Calculated properties

compound	space group	theory	bulk modulus [GPa]
BaPdGaSi2	I4mm	PBEsol	81